At the DFT-HSE06 level, a nearest-neighbor Vac$_{Ga}$–H$_{i}$ pair in monoclinic Ga$_2$O$_3$ (on Ga bonded to 4 O at 1.84 Å on average, magnetization 2 μB per cell at charge +2 and 1 μB per cell at charge +1) (remark: the same atoms are lower as another defect; the carrier changes its orbital on the way; one vibration describes it poorly; such barriers missed their lab check, and real ones can be far lower) shows a Marcus-theory energy barrier to electron capture, initial charge +2 of 0.14 eV.